Computed values

Calculations on a pair of neutral He and Cu atoms in vacuum (lowest electronic state found, spin-unrestricted) with scalar-relativistic r2SCAN yield a difference between the numbers of majority- and minority-spin electrons at 0.6 Å of 1, a difference between the numbers of majority- and minority-spin electrons at 0.7 Å of 1, a difference between the numbers of majority- and minority-spin electrons at 0.8 Å of 1, a difference between the numbers of majority- and minority-spin electrons at 0.9 Å of 1, a difference between the numbers of majority- and minority-spin electrons at 1 Å of 1 and a difference between the numbers of majority- and minority-spin electrons at 1.1 Å of 1.
With LC-ωPBE-D3(BJ)/SMD//B3LYP-D4, we obtain for ethylenediamine-mediated hydrolysis of the Si–O linkage in the SiO2 model compound Si(OSiH3)F2-OSiH3 under aqueous conditions (3 further explicit waters, etchant at 1 mol/L, associative path) (remark: this method missed its lab check; the change with temperature is unreliable) a log10 of the Eyring rate constant per bond (s⁻¹) at 80 °C and 1 M etchant of 5.5.
With GGA-PBEsol, we obtain for polar orthorhombic (Pca21) Hf0.5Zr0.5O2 with Ca on 3.12% of the cation sites and compensating vacancies on 1.56% of the O sites ((111) film at -1% biaxial strain, one quasi-random Zr16Hf15CaO63 cell, uniform polarization reversal with oxygen crossing the cation planes, through Pbcm) (remark: not checked against measurements) a barrier height for polarization switching of 147.4 meV per formula unit, a ΔE(reversed − initial), same dopant site occupancy of 1.1 meV per formula unit and a spontaneous polarisation along c, taken as half the switched charge of 64.9 μC/cm².
Calculations on a 2-atom Rh cluster on Al(111) (lowest form found, including any reaction with the surface) with r2SCAN+rVV10 (remark: this method missed its lab check; it reacts with the surface, and a lower structure may well be missing) yield an energy gain per atom on clustering of isolated adatoms (positive if clustering is favourable) of 0.10 eV, a formation energy per atom relative to the bulk metal of 0.15 eV and a cluster binding energy per atom with respect to atoms in vacuum (> 0 if bound) of 5.63 eV.
With rev-vdW-DF2//r2SCAN+rVV10, we obtain for the removal of one surface atom as TiCl(g) on initially clean TiN(100) after adsorption of 11.2 Cl atoms per nm² (0.71 nm² cell) (remark: not checked against measurements; a rebuilt layer, which a real surface needn't reach; an upper bound) an energy of removal at the most favourable site found, using surface ligands where any are needed of 7.03 eV.
Calculations on a C-for-Si substitution next to Cu at an interstitial site (C_{Si}–Cu_{i}) in α-quartz SiO2 (P3_221, No. 154) (charge 0, spin 1/2, about C2 symmetry, nucleus: O with 1 C at 1.28 Å and 1 Si at 1.67 Å, 2.82 Å from the atom with the most spin, mean of 2 alike) with r2SCAN on HSE06 geometries yield a ∫(ρ↑ − ρ↓) dV over the atom's Voronoi cell of 0.025 electrons.
Calculations on a single Cl-for-O substitution in an amorphous oxide with cation composition In:Ga:Zn = 4:1:1 (at an O site originally bonded to In at 2.12 Å, In at 2.15 Å, In at 2.17 Å, In at 2.20 Å, Fermi level at the conduction band minimum, against ½Cl2 and ½O2) with DD-PBE0 (remark: a learned potential made the glass; not checked against measurements; one site in one model) yield a defect formation energy, q = +1 of 2.32 eV.
With ωB97M-V//PBE0-D3(BJ), we obtain for the gas-phase reaction Al(N(CH3)2)2Cl → Al(N(CH3)2)Cl + N(CH3)2 (remark: not checked against measurements) a molar reaction enthalpy at 298 K of 388.4 kJ mol⁻¹.
Calculations on an Ir-for-Hf substitution (Ir_{Hf}) in m-HfO2 (net spin 1 μB at charge -2 and 0 μB at charge -3) with HISS (remark: one charge is never the lowest (negative U); such barriers missed their lab check, and real ones can be far lower) yield a classical electron capture barrier at charge -2 from the configuration coordinate diagram of 0.04 eV and a Marcus barrier for conduction-band electron capture by the -2 charge state of 0.06 eV.
With rev-vdW-DF2//r2SCAN+rVV10, we obtain for the reaction SiH2Br2(g) → SiH2Br* + Br* (dissociative adsorption) at two bonded surface atoms (bare Si and bare Si) on otherwise H-passivated Si(110) surface (1.25 nm² cell) (remark: r2SCAN+rVV10 missed its lab check on barriers) an activation energy from the adsorbed state of 0.03 eV, a transition state energy ETS referenced to the non-interacting reactants of -0.52 eV, a barrier ΔE‡ to the back reaction of 1.90 eV and a maximum cumulative rise in energy from any state to a later one on the reaction profile, net of any dips of 0.03 eV.
With rev-vdW-DF2, we obtain for the band of the bend of SiH bonded to Cl and two Ge (mixed with the wag of SiH2 bonded to two Ge; the lower in wavenumber of 2 such; one mode per cell) at the reacting site before the step Cl* + H* → HCl(g) (with both atoms from the first of two neighbouring top atoms that aren't dimerised (SiH-Cl and SiH-H); each site atom also has an outer H) on otherwise H-covered Ge(001)-2×1, with its top layer of Si (2.6 nm² cell) (remark: not checked against measurements) an IR intensity per cell from the dynamic dipole normal to the surface of 0.0 km/mol.
With ωB97M-V/SMD//B3LYP-D4 with 12 explicit outer waters, we obtain for [Cu(H2NSO3)(H2O)3] dissolved in water (roughly tetrahedral, singlet, ligand bound by 1 amide N; ligand, in any protonation state: sulfamate) a total IAO charge of the explicit outer hydration shell of 0.10 e.
Calculations on the gas-phase dissociative ionization e⁻ + Ti(NHMe)(OMe)3 → Ti(NHMe)(OMe)2 + OCH3⁺ (rearranged) + 2 e⁻ with B2GP-PLYP-D3(BJ)//ωB97X-D3(BJ) (remark: not checked against measurements) yield a thermochemical threshold at 0 K of 11.40 eV.
Calculations on an O atom (neighbours Ga at 1.81 Å (which has 4 O), Zn at 1.97 Å (4 O), In at 2.08 Å (6 O)) in glassy InGaZnO4 (defect-free, quenched sample 6, 1 eV broadening, energy scale calibrated to ZnO's measured peak) with r2SCAN with a full core hole (remark: such values missed their lab check; a learned potential made the glass) yield an O K-edge absorption threshold (taken at a cross-section of 0.25 Mb) of 531.98 eV, an O K-edge XAS centroid (528–548 eV) of 538.56 eV, a location of the 1st of 4 maxima in the O K-edge absorption cross-section of 533.9 eV, an absorption peak position E_peak at the O K edge (peak 2 of 4) of 535.5 eV, an O K-edge XANES peak position (peak 3 of 4) of 537.8 eV and an O K-edge XANES peak energy (peak 4 of 4) of 546.0 eV.
With r2SCAN+rVV10, we obtain for the reaction AcOH → OAc* + H* (by O-H scission; AcOH = acetic acid) on amorphous Al2O3 with 7.2 OH per nm² (1.11 nm² cell) (remark: this method missed its lab check on barriers; includes a surface proton's move; one patch of a glass that a learned potential made; the slab has a lower form) an activation barrier from the adsorbed state of 0.33 eV.
With B2GP-PLYP-D3(BJ)//ωB97X-D3(BJ), we obtain for electron-impact ion-pair formation from gas-phase AlF(NH2) giving Al(NH2)⁺ and F⁻ (remark: not checked against measurements) a thermochemical threshold at 0 K of 9.93 eV.
Calculations on the reaction [CH2O3S]H* + RuO4 → [CH2O3S]ORuO2(OH)* at a full inhibitor layer of methanesulfonic acid (bound by MeSO3H → CH3SO3* + ½ H2; 5.7 per nm²) on Ru (0001), bare (1.57 nm² cell, gas at 10 Pa) with transition-state theory on optB88-vdW//r2SCAN+rVV10 (remark: not checked against measurements; each molecule is taken to wait as the bound ion; the adsorbed precursor is ionized, so this holds only at about one per cell; with estimated vibrations) yield a log10 of the net rate per site in s⁻¹ at 150 °C, ignoring competing reactions of -5.5, a log10 of the net rate per site in s⁻¹ at 250 °C, ignoring competing reactions of -2.3 and a log10 of the net rate per site in s⁻¹ at 350 °C, ignoring competing reactions of -0.8.
Calculations on a C-for-O substitution next to a C-for-O substitution (C_{O}–C_{O}) in baddeleyite (ZrO2) (charge +2, on the O site with 3 Zr at 2.05 to 2.16 Å, atom: C with 1 C at 1.25 Å and 3 Zr at 2.36 to 2.75 Å, part of the defect) with HSE06 ΔSCF on r2SCAN geometries (remark: such values missed their lab check) yield a C 1s core-level binding energy shift relative to interstitial C in charge state +4 of -8.18 eV.
Calculations on the reaction Si-Si + HCl → Si-Cl + H-Si of one molecule with one Si-Si bond in hydrogenated amorphous silicon carbide (SiC:H) with 42% H (modelled as Si40C44H60) (at one 2.4 Å bond picked as typical, with the attacked Si bonded to 1 H, 1 C and 2 Si, and the leaving Si to 3 C and 1 Si at angles of 89°, 111° and 119° to the bond) with PBE0-D3(BJ) on r2SCAN+rVV10 geometries (remark: the same calculation in r2SCAN+rVV10 missed its lab check on reaction energies; the glass is a bond-switching model) yield an E(product) − E(empty glass) − E(free molecule) of 0.45 eV.
Calculations on the aqueous cleavage of the Si-O bond of Si(OH)3-OH by H2O2 (keeping its O-O bond) (3 further explicit waters, etchant at 1 mol/L, associative path) with PBE0-D3(BJ)/SMD//B3LYP-D4 (remark: this method missed its lab check) yield a ΔG(separated reactants → reactant complex) at 25 °C of 13.1 kJ mol⁻¹, a G(first intermediate, adduct) − G(separated reactants) at 25 °C of 72.1 kJ mol⁻¹, a relative free energy at 25 °C of the adduct formed as the second intermediate, with the sum of the isolated reactants set to zero of 65.8 kJ mol⁻¹, a free energy of adduct intermediate IM3 with respect to the isolated reactants at 25 °C of 64.5 kJ mol⁻¹, a relative Gibbs energy of TS3 (Si-O scission, 25 °C, separated reactants = 0) of 69.9 kJ mol⁻¹ and a free energy of the product complex with respect to the isolated reactants at 25 °C of 25.8 kJ mol⁻¹.
With ωB97M-V//ωB97X-D3(BJ), we obtain for gaseous ZrF(NMe2)2⁺ (cation of: bis(dimethylamido)fluorozirconium) a lowest-energy spin multiplicity of 1.
Calculations on SiH4 adsorbed on Rh(111) precovered with 1.3 acac per nm² (1.57 nm² cell, acac: acetylacetonate) with rev-vdW-DF2 (remark: it may split as it lands) yield a r_max(Si–H), adsorbate-internal bonds of 1.50 Å.
With LC-ωPBE-D3(BJ)/SMD//B3LYP-D4, we obtain for the aqueous reaction H2O + Si(OH)3(OSiF3) → SiF3(OH) + Si(OH)4 (undissociated molecules at 1 mol/L in pure water, no explicit solvent) (remark: checked against only a few measurements) a ΔG_rxn at 25 °C of 1.0 kJ mol⁻¹.
Calculations on atomic bromine adsorbed on the clean (110) facet of W (coverage 0.88 per nm²) with vdW-DF2 yield a shortest bond from adsorbate Br to surface W of 2.73 Å.